Simulation summary

cubic TiW (110) [bcc (110)] deposited on tetragonal HfSiO$_4$ (101) was studied in r2SCAN+rVV10 with HSE06 band edges (remark: this method failed a lab check: a barrier's change between two metals on one substrate), where its electron Schottky barrier equals 2.36 eV and its hole Schottky barrier equals 4.93 eV.